Simulation summary

Calculations on the reaction [CH3O3S]* + Ru(tmm)(CO)3 → [CH3O3S]Ru(tmm)(CO)2* + CO (Ru(tmm)(CO)3 = tricarbonyl(trimethylenemethane)ruthenium) at a full inhibitor layer of methanesulfonic acid (bound by MeSO3H + OH* → CH3SO3* + H2O; 0.7 per nm²) on SiOCH model surface of methylated a-SiO2 (2.8 Si-CH3/nm², 1.4 OH/nm²) (1.45 nm² supercell) with HSE06-D3(BJ)//r2SCAN+rVV10 (remark: not checked against measurements; an unconfirmed saddle; one patch of a glass that a learned potential made; the slab may have a lower form) yield a transition-state energy (relative to the separated reactants) of 1.39 eV and an activation barrier (from the adsorbed state) of 1.96 eV.